Calculated properties

formula	symmetry	case	functional	density of states within about 0.2 eV of the Fermi level [states/eV per atom]
MgIr2Si(110) slab	Fm-3m	thickness t = 6.3 Å	DFT (r2SCAN)	0.523